Within HSE06, orthorhombic NaLi₂AsO₄ (Pmn2₁) is found to have a computed smallest direct gap of 6.29 eV. Within HSE06, orthorhombic AcSCl (Pnma) is found to have a computed smallest direct gap of 4.32 eV. cubic CaGeF₆ (Fm3̄m) was studied in HSE06, where its computed smallest direct gap equals 8.82 eV. cubic tungsten trifluoride (Fd3̄m) was studied in r2SCAN+U+rVV10, where its computed smallest direct gap equals 3.63 eV.